* VW2Si6 (Immm, no. 71): DFT-LDA calculated electronic band gap 0.00 eV
* Mg2Hg3Zn2Te7 (R3m): HSE06 hybrid DFT calculated electronic band gap 0.93 eV